Calculated properties

crystal & symmetry & case & theory & remark & energy of substitution [eV] \\
\hline
Hf2Ti2GeSi7 & C2 & Al substituting for Ge, 1 in 4 & PET-OMAD-S (machine-learned potential) & - & 0.27 \\
NbCu$_2$Zn$_3$ & P4/mmm, no. 123 & Sn on the Zn site (Sn$_\text{Zn}$) (14-fold site), substituted fraction x = 1/12 & r2SCAN meta-GGA & - & 0.64 \\
FePt$_2$Ni & P4mm, no. 99 & Al on the Fe site (Al$_\text{Fe}$), substituted fraction x = 1/8 & GGA-PBEsol & - & -1.62 \\
AlB2-type ZrB$_2$ & - & vanadium on the Zr site, substituted fraction x = 1/8 & r2SCAN meta-GGA & - & 1.78 \\
pyrochlore La$_2$Sn$_2$O$_7$ & - & Ti on the La site (Ti$_\text{La}$), substituted fraction x = 1/8 & r2SCAN+D3(BJ)-ATM & - & 2.82 \\
ordered SnSe$_{0.25}$Te$_{0.75}$ & P2/c, no. 13 & N on the Se site (N$_\text{Se}$), substituted fraction x = 1/4 & GGA-PBEsol & doubtful & 2.41 \\
ordered Sn$_{0.2}$Ge$_{0.8}$Se$_{0.4}$Te$_{0.6}$ & R3m, no. 160 & Sb on the Se site (Sb$_\text{Se}$) (site 1 of 2), substituted fraction x = 1/8 & GGA-PBEsol & - & 0.76 \\
AgBO2 & I-42d & S substituting for O, 1 in 16 & N12 & doubtful: it includes the strain energy of another functional's geometry & 2.12 \\